With LAK on r2SCAN geometries, we obtain for an In atom (bonded to 6 O; 3.77 Å from the defect) at an O vacancy holding one H (charge +1; as H on metal; the missing O was bonded to 3 In and 1 Ga; nearest metals In at 2.0 Å, In at 2.4 Å, Ga at 2.5 Å, In at 2.6 Å and In at 2.8 Å) in amorphous oxide of In and Ga in the atomic ratio 3:1 (remark: such values missed their lab check, which had only other elements; a learned potential made the glass; includes a lasting rearrangement of the glass; the sign means little, as η is near 1) a C_Q(¹¹⁵In) of -161 MHz.
With LAK on r2SCAN geometries, we obtain for an In atom (bonded to 5 O; 3.48 Å from the defect) at interstitial H (charge -1; as a hydroxyl; nearest metals Zn at 2.3 Å, In at 2.5 Å, Zn at 2.5 Å, Zn at 2.7 Å and In at 3.0 Å) in amorphous In-Zn oxide (In:Zn = 1:1) (remark: such values missed their lab check, which had only other elements; a learned potential made the glass; it may ionize in a larger cell; metals trap two of the electrons, and in HSE06 such forms are almost never as stable as charge +1; includes a lasting rearrangement of the glass) a C_Q(¹¹⁵In) of -288 MHz.
With HSE06 on r2SCAN geometries, we obtain for an In atom (bonded to 5 O; 2.69 Å from the defect) at an O vacancy (charge +2; the missing O was bonded to 4 In; nearest metals In at 2.3 Å, In at 2.7 Å, In at 2.7 Å, In at 2.8 Å and In at 3.4 Å) in amorphous oxide of In and Zn in the atomic ratio 5:1 (remark: such values missed their lab check, which had only other elements; a learned potential made the glass) a C_Q(¹¹⁵In) of 258 MHz.
Calculations on an In atom (bonded to 5 O at 2.10 to 2.40 Å) in amorphous oxide of In and Ga in the atomic ratio 1:5 (pristine, quenched model 4) with HSE06 on r2SCAN geometries (remark: such values missed their lab check, which had only other elements; a learned potential made the glass) yield a C_Q(¹¹⁵In) of 217 MHz.